Computed values

| Compound | Symmetry | System | Functional | Remark | CBM depth below vacuum [eV] |
|---|---|---|---|---|---|
| InGaCl6 | - | freestanding sheet | HSEsol | - | 3.40 |
| gamma-TaNO(001) surface | - | film thickness 6.4 Å | r²SCAN | - | 3.91 |
| InCrS3 | Cmc2_1, No. 36 | freestanding sheet, 1-layer | DFT-LDA | - | 5.21 |
| Ag2SiSe3(010) surface | P2_1/c, No. 14 | film thickness 10.3 Å | r²SCAN | - | 3.76 |
| IrSF | P3m1 | sheet, 2 layers | HISS | doubtful | 3.59 |
| NaCdPS4(100) surface | I-4, No. 82 | film thickness 9.6 Å | HSEsol | - | 3.02 |
| LaTaN2O(010) surface | Pbcm, No. 57 | film thickness 8.4 Å | r²SCAN | - | 3.14 |
| CdZn3Se2Te2 | P3m1 | (11-20) surface, 10.5 Å film | rMS-RPBEl | - | 3.60 |
| Tl2Se5 | - | film with its surfaces parallel to the (010) planes, approx. thickness 12 Å, S instead of the outermost Se | GGA-PBEsol | - | 4.67 |
| RbScS2 | - | film with its surfaces parallel to the (11-20) planes, approx. thickness 10 Å, Na instead of the outermost Rb | GGA-PBEsol | - | 3.37 |
| Ra2AsI(11-20) surface | R-3m, No. 166 | film thickness 4.9 Å | r²SCAN | - | 1.67 |
| Zr2NiS4(010) surface | Cm, No. 8 | film thickness 3.6 Å | DFT-LDA | - | 4.55 |